First-principles data

Calculations on MgIr2Sn2 (P-3m1, no. 164) (+1.5% biaxial strain in the (11-20) plane, other dimensions held) with DFT (r2SCAN) yield a density of states N(E) averaged over approximately EF ± 0.2 eV of 0.385 states/eV per atom, a strain energy per atom of 8.470 meV/atom and an average in-plane stress (tensile positive) of 4.636 GPa.
With HSE03, we obtain for W2VSi2Ge (Cmmm, no. 65) (on the lattice of Ti2VSi2Ge) a density of states N(E) averaged over approximately EF ± 0.2 eV of 0.529 states/eV per atom.
With AM05, we obtain for alpha-Sr2VO4 (I4/mmm) (+0.8% biaxial strain in the (100) plane) a density of states N(E) averaged over approximately EF ± 0.2 eV of 0.322 states/eV per atom, a spin polarization P close to the Fermi level of 82.23 % and a maximum local spin moment of 0.753 μ_B.
With DFT (PBEsol), we obtain for TaWMo2As4 (Pmm2, no. 25) a density of states N(E) averaged over approximately EF ± 0.2 eV of 0.508 states/eV per atom, a shear modulus (VRH average) of 113.1 GPa, an E_Hill of 285.8 GPa, a VRH Poisson's ratio of 0.263, a polycrystalline longitudinal sound velocity of 5.651 km/s and a vt (polycrystal) of 3.204 km/s.
With vdW-DF-cx, we obtain for AgCu2SbTe4 (I-42m) a density of states N(E) averaged over approximately EF ± 0.2 eV of 0.239 states/eV per atom.
Calculations on NiCu2 (I4/mmm, no. 139) with r²SCAN+SOC yield a density of states N(E) averaged over approximately EF ± 0.2 eV of 0.608 states/eV per atom.
Calculations on Y2BiO2 (I4/mmm, no. 139) with r²SCAN-L yield a density of states N(E) averaged over approximately EF ± 0.2 eV of 0.126 states/eV per atom.
Calculations on Sn7C (Pm, no. 6) (+3.6% shear strain between [001] and [010]) with DFT (r2SCAN) yield a density of states N(E) averaged over approximately EF ± 0.2 eV of 0.200 states/eV per atom, a strain energy per atom of 2.875 meV/atom and a shear stress σs of 0.861 GPa.